Calculated properties

Within LDA, RuPdP [F$\bar{4}$3m] is found to have a density of states within about 0.2 eV of the Fermi level of 0.382 states/eV per atom and a mean Fermi velocity of 7.320 10⁵ m/s.